With scalar-relativistic MP2, we obtain for an isolated N⁰–Te⁰ atom pair (ΔE = E_pair − ΣE_atom, lowest electronic state identified) (remark: not checked against measurements) an interaction energy at a separation of 0.15 Å of 11839.3 eV, an interaction energy at a separation of 0.2 Å of 6854.3 eV, an interaction energy at a separation of 0.25 Å of 4242.0 eV, an interaction energy at a separation of 0.3 Å of 2789.0 eV, an interaction energy at a separation of 0.35 Å of 1939.7 eV and an interaction energy at a separation of 0.4 Å of 1405.0 eV.

With scalar-relativistic PBE0, we obtain for an isolated Ge⁰–Tc⁰ atom pair (ΔE = E_pair − ΣE_atom, lowest electronic state identified) (remark: not checked against measurements) an interaction energy at a separation of 0.3 Å of 8668.4 eV, an interaction energy at a separation of 0.35 Å of 5815.0 eV, an interaction energy at a separation of 0.4 Å of 4027.3 eV, an interaction energy at a separation of 0.45 Å of 2902.8 eV, an interaction energy at a separation of 0.5 Å of 2122.4 eV and an interaction energy at a separation of 0.6 Å of 1111.8 eV.

Calculations on an isolated pair of neutral Ar and Rb atoms (lowest electronic state found, relative to the separate atoms) with scalar-relativistic LDA (remark: not checked against measurements) yield an interaction energy at a separation of 3 Å of 0.058 eV, an interaction energy at a separation of 3.25 Å of -0.003 eV and an interaction energy at a separation of 3.5 Å of -0.024 eV.

Calculations on an isolated Te⁰–Ba⁰ atom pair (ΔE = E_pair − ΣE_atom, lowest electronic state identified) with scalar-relativistic CCSD(T) (remark: not checked against measurements; less sure, as one determinant describes the pair poorly) yield an interaction energy at a separation of 0.9 Å of 521.8 eV.

Calculations on an isolated pair of neutral Na and In atoms (lowest electronic state found, relative to the separate atoms) with scalar-relativistic ωB97M-V (remark: not checked against measurements) yield an interaction energy at a separation of 1.1 Å of 61.92 eV, an interaction energy at a separation of 1.2 Å of 40.07 eV, an interaction energy at a separation of 1.3 Å of 26.50 eV, an interaction energy at a separation of 1.4 Å of 17.94 eV, an interaction energy at a separation of 1.5 Å of 12.41 eV and an interaction energy at a separation of 1.6 Å of 8.748 eV.

Calculations on an isolated pair of neutral Ca and In atoms (lowest electronic state found, relative to the separate atoms) with scalar-relativistic r²SCAN (remark: not checked against measurements) yield an interaction energy at a separation of 0.6 Å of 998.4 eV, an interaction energy at a separation of 0.7 Å of 580.3 eV, an interaction energy at a separation of 0.8 Å of 352.3 eV, an interaction energy at a separation of 0.9 Å of 225.3 eV, an interaction energy at a separation of 1 Å of 149.9 eV and an interaction energy at a separation of 1.1 Å of 102.1 eV.

With scalar-relativistic CCSD(T), we obtain for an isolated Zr⁰–Tc⁰ atom pair (ΔE = E_pair − ΣE_atom, lowest electronic state identified) (remark: not checked against measurements; less sure, as one determinant describes the pair poorly) an interaction energy at a separation of 0.45 Å of 3503.5 eV, an interaction energy at a separation of 0.5 Å of 2513.6 eV, an interaction energy at a separation of 1.5 Å of 7.858 eV, an interaction energy at a separation of 1.6 Å of 1.775 eV, an interaction energy at a separation of 1.8 Å of -3.181 eV and an interaction energy at a separation of 2 Å of -3.775 eV.

Calculations on an isolated Be⁰–Sb⁰ atom pair (ΔE = E_pair − ΣE_atom, lowest electronic state identified) with scalar-relativistic Hartree-Fock (remark: not checked against measurements) yield an interaction energy at a separation of 0.4 Å of 836.5 eV, an interaction energy at a separation of 0.45 Å of 623.2 eV, an interaction energy at a separation of 0.5 Å of 476.4 eV, an interaction energy at a separation of 0.6 Å of 284.4 eV, an interaction energy at a separation of 0.7 Å of 171.9 eV and an interaction energy at a separation of 0.8 Å of 107.0 eV.

Calculations on an isolated O⁰–Tl⁰ atom pair (ΔE = E_pair − ΣE_atom, lowest electronic state identified) with scalar-relativistic CCSD(T) (remark: not checked against measurements; lacks spin-orbit coupling, which matters here) yield an interaction energy at a separation of 1.4 Å of 7.082 eV, an interaction energy at a separation of 1.5 Å of 2.511 eV, an interaction energy at a separation of 1.6 Å of -0.194 eV and an interaction energy at a separation of 1.8 Å of -2.559 eV.

Calculations on an isolated O⁰–P⁰ atom pair (ΔE = E_pair − ΣE_atom, lowest electronic state identified) with scalar-relativistic CCSD(T) (remark: not checked against measurements) yield an interaction energy at a separation of 0.1 Å of 9045.5 eV, an interaction energy at a separation of 0.125 Å of 6355.8 eV, an interaction energy at a separation of 0.15 Å of 4705.0 eV, an interaction energy at a separation of 0.2 Å of 2835.6 eV, an interaction energy at a separation of 0.25 Å of 1818.3 eV and an interaction energy at a separation of 0.3 Å of 1207.1 eV.

Calculations on an isolated pair of neutral Cu and Kr atoms (lowest electronic state found, relative to the separate atoms) with scalar-relativistic CCSD(T) (remark: not checked against measurements) yield an interaction energy at a separation of 1.4 Å of 18.38 eV, an interaction energy at a separation of 1.5 Å of 11.79 eV, an interaction energy at a separation of 1.6 Å of 7.524 eV, an interaction energy at a separation of 1.8 Å of 3.051 eV, an interaction energy at a separation of 2 Å of 1.271 eV and an interaction energy at a separation of 2.2 Å of 0.575 eV.

Calculations on an isolated Br⁰–Y⁰ atom pair (ΔE = E_pair − ΣE_atom, lowest electronic state identified) with scalar-relativistic LDA (remark: not checked against measurements) yield an interaction energy at a separation of 0.3 Å of 8645.0 eV, an interaction energy at a separation of 0.35 Å of 5820.9 eV, an interaction energy at a separation of 0.4 Å of 4028.7 eV, an interaction energy at a separation of 0.45 Å of 2906.9 eV, an interaction energy at a separation of 0.5 Å of 2158.8 eV and an interaction energy at a separation of 0.6 Å of 1151.8 eV.